DFT results

| crystal | symmetry | case | functional | remark | result | experiment |
|---|---|---|---|---|---|---|
| amorphous WO3, OH coverage 4.1 nm⁻² (native WOx model) | - | tricarbonyl(trimethylenemethane)ruthenium adsorbed on a full inhibitor layer of (dimethylamino)trimethylsilane (bound by SiMe3(NMe2) + H* → SiC3H9* + C2H7N; 2.7 per nm²), cell footprint 1.46 nm², gas pressure set to 10 Pa | transition-state theory on r2SCAN+rVV10 | not checked against measurements; one patch of a glass that a learned potential made; with estimated vibrations | log10 of the equilibrium fractional coverage of the molecular (non-dissociated) precursor state at 250 °C, ignoring its reactions -9.9 | - |
| In-Ga-Zn oxide (amorphous, 5:1:3 metal atomic ratio) | - | H atom (of a hydroxyl; nearest O at 0.975 and 2.15 Å; its O has Zn at 2.02 Å (which has 4 O), In at 2.30 Å (5 O), In at 2.55 Å (6 O)) at interstitial H (charge -1; as a hydroxyl; nearest metals Zn at 2.6 Å, In at 2.6 Å, Zn at 3.0 Å, In at 3.0 Å and In at 3.2 Å) | HSE06 on r2SCAN geometries | such values missed their lab check, which had only other elements; a learned potential made the glass; it may ionize in a larger cell; metals trap two of the electrons, and in HSE06 such forms are almost never as stable as charge +1; includes a lasting rearrangement of the glass | quadrupolar coupling C_Q(²H) 0.274 MHz; asymmetry parameter of the nuclear quadrupole interaction 0.01 | - |
| In-Ga-Zn oxide (amorphous, 1:3:6 metal atomic ratio) | - | O atom (bonded to 1 In and 2 Ga; to 1 In, 2 Ga and 1 Zn without the defect; 1.99 Å from the defect) at an O vacancy (charge +2; the missing O was bonded to 2 In, 1 Ga and 1 Zn; nearest metals In at 2.0 Å, Zn at 2.2 Å, Ga at 2.3 Å, In at 2.7 Å and Zn at 3.3 Å) | HSE06 on r2SCAN geometries | such values missed their lab check; a learned potential made the glass; includes a lasting rearrangement of the glass | C_Q(¹⁷O) 5.54 MHz | - |
| NaTl-type LiZn | Fd-3m | - | r2SCAN meta-GGA | - | lattice parameter a 6.097 Å | a = 6.22 Å (δ'', cF16) |
| clean Rh(111) | - | surface Rh atom (bonded to 2 H and 9 Rh; level with the adsorbate-free surface's top heavy atom) beside reacted H2 (split into 2 × H (on Rh)), adsorption density 1.01 nm⁻² | PBEsol ΔSCF on r2SCAN+rVV10 geometries | other products may be lower | Rh 3d5/2 binding energy (referenced to the Fermi level, calibrated to one measured line) 306.82 eV; Rh 3d5/2 binding energy shift relative to the substrate peak -0.40 eV | - |
| gaseous WO2(NH2)2 | - | name: diamidodioxotungsten | ωB97M-V//ωB97X-D3(BJ) | - | N(2p) character of the hole left by vertical ionisation 90 %; O(2p) character of the hole left by vertical ionisation 9 %; RMS radius of the orbital vacated by vertical ionization 1.9 Å | - |
| the gas-phase dissociative ionization e⁻ + Al(NEt2)3 → Al(NEt2)2 + NEt2⁺ (rearranged) + 2 e⁻ | - | - | ωB97M-V//ωB97X-D3(BJ) | not checked against measurements | thermochemical reaction threshold ΔE(0 K) 9.18 eV | - |
| clean W(110) | - | reaction Mo(CO)6 → Mo(CO)5* + CO* at a full inhibitor layer of acetic acid (bound by AcOH → C2H3O2* + ½ H2; 7.4 per nm²), cell footprint 1.48 nm², gas pressure set to 10 Pa | transition-state theory on optB88-vdW//r2SCAN+rVV10 | not checked against measurements; a structure isn't fully relaxed; from a constrained structure, not a true saddle; the final products' energy is unknown; the inhibitors move aside, over an unknown barrier; with estimated vibrations | log10 of the net turnover frequency in s⁻¹ at 150 °C, neglecting competing reactions -72.1; log10 of the net turnover frequency in s⁻¹ at 250 °C, neglecting competing reactions -58.8; log10 of the net turnover frequency in s⁻¹ at 350 °C, neglecting competing reactions -49.8 | - |